DFT results

Within r2SCAN+rVV10, P-3m1 Tm2O2S(0001) on Fm-3m HfO2(111) is found to have a work per unit area to separate the interface into two free surfaces of 2.35 J m⁻², a shortest distance across the interface of 2.22 Å and an interface dipole potential step ΔV of -1.01 eV. Ga2AsP(001) covered by Pt was studied in r2SCAN, where its energy per unit interface area equals -1.53 J m⁻².